First-principles data

the gas-phase reaction SiH3(OSiH3) → SiH3 + OSiH3 was studied in a collision-limit estimate on ωB97M-V//PBE0-D3(BJ) (remark: not checked against measurements), where its log10 of an upper bound on the high-pressure rate constant in s⁻¹ (200 °C) equals -40.6, its log10 of an upper bound on the high-pressure rate constant in s⁻¹ (300 °C) equals -30.3 and its log10 of an upper bound on the high-pressure rate constant in s⁻¹ (400 °C) equals -23.0.

Within a collision-limit estimate on ωB97M-V//PBE0-D3(BJ), the gas-phase reaction AlI3 → AlI2 + I (remark: not checked against measurements) is found to have a log10 of an upper bound on the high-pressure rate constant in s⁻¹ (200 °C) of -17.6, a log10 of an upper bound on the high-pressure rate constant in s⁻¹ (300 °C) of -11.6 and a log10 of an upper bound on the high-pressure rate constant in s⁻¹ (400 °C) of -7.3.

the gas-phase reaction Ge(OH)3 → Ge(OH)2 + OH was studied in a collision-limit estimate on ωB97M-V//PBE0-D3(BJ) (remark: not checked against measurements), where its log10 of an upper bound on the high-pressure rate constant in s⁻¹ (200 °C) equals -4.8, its log10 of an upper bound on the high-pressure rate constant in s⁻¹ (300 °C) equals -1.1 and its log10 of an upper bound on the high-pressure rate constant in s⁻¹ (400 °C) equals 1.5.

the gas-phase reaction Cu(nacnac)(N2) → Cu(nacnac) + N2 (nacnac: N,N'-dimethyl-2,4-pentanediiminato) was studied in a collision-limit estimate on ωB97M-V//PBE0-D3(BJ) (remark: not checked against measurements; at the collision or kT/h limit), where its log10 of an upper bound on the high-pressure rate constant in s⁻¹ (300 °C) equals 13.1 and its log10 of an upper bound on the high-pressure rate constant in s⁻¹ (400 °C) equals 13.1.